3R-CuInO2, Sn at the In position (SnIn), 1 in 7
functional: revPBE
calculated electronic gap between occupied and empty levels: 0.000 eV

ordered Sn0.0625Ge0.9375 in No. 156, Sb at the Ge position (SbGe) (site 5 of 15), 1 in 45
functional: PBEsol
calculated electronic gap between occupied and empty levels: 0.000 eV

NbAs in I41md
functional: HSE06@PBE
calculated electronic gap between occupied and empty levels: 0.027 eV

ordered Si0.5Ge0.25Sn0.25 in No. 115, P at the Ge position (PGe), under +2.4% of biaxial strain in the (001) plane, 1 in 8
functional: PBEsol
calculated electronic gap between occupied and empty levels: 0.000 eV

ordered CoGe0.25Si0.75 in No. 146, Ni at the Co position (NiCo) (next to 6 Co, 1 Ge and 6 Si), 12.5% Ni
functional: PBEsol
calculated electronic gap between occupied and empty levels: 0.000 eV

MoSeTe in No. 186, Sb at the Se position (SbSe), under +1% of biaxial strain in the (0001) plane, 1 in 8
functional: rVV10
calculated electronic gap between occupied and empty levels: 0.000 eV

Mg3FeF8 in No. 65, neutral F monovacancy (VF) (site 1 of 3), 24-atom cell
functional: PBEsol
calculated electronic gap between occupied and empty levels: 0.061 eV

ZrO2 in No. 137, P at the O position (PO), 1 in 16
functional: HSE06@PBE
calculated electronic gap between occupied and empty levels: 1.399 eV
total magnetic moment per cell: 1 Bohr magnetons
maximum local spin moment: 0.236 Bohr magnetons

CuAu-I-type GaSb0.5As0.5, S at the Sb position (SSb), 1 in 8
functional: WC
calculated electronic gap between occupied and empty levels: 0.000 eV

BaAuInAs2 in No. 156
functional: PBE+D3(BJ)
calculated electronic gap between occupied and empty levels: 0.000 eV

ordered Ge0.75Si0.25O2 in No. 12, Bi at the Ge position (BiGe) (site 2 of 2), 16.7% Bi
functional: HSE06
calculated electronic gap between occupied and empty levels: 0.000 eV

ordered Ga0.75Al0.25As in No. 38, neutral As on the Ga site (AsGa) (site 2 of 2), 32-atom cell
functional: PBE
calculated electronic gap between occupied and empty levels: 0.032 eV

Cd2HgS2Se in P3m1, neutral H interstitial, 24-atom cell
functional: PBE
calculated electronic gap between occupied and empty levels: 0.000 eV
calculated largest energy gap near the Fermi level: 0.206 eV

B-Nb2O5, N at the O position (NO) (next to 1 Nb), 1 in 20
functional: HSE06@PBE
calculated electronic gap between occupied and empty levels: 1.866 eV
total magnetic moment per cell: 1 Bohr magnetons
maximum local spin moment: 0.254 Bohr magnetons

Mg4AsBr3Cl2 in P31m, Se substituting for Br, 1 in 9
functional: HSE06@PBE
calculated electronic gap between occupied and empty levels: 1.464 eV
total magnetic moment per cell: 1 Bohr magnetons
maximum local spin moment: 0.214 Bohr magnetons

ordered Ge0.25Si0.75 in No. 146, neutral Ge monovacancy (VGe) (site 2 of 3), 24-atom cell
functional: r²SCAN
calculated electronic gap between occupied and empty levels: 0.000 eV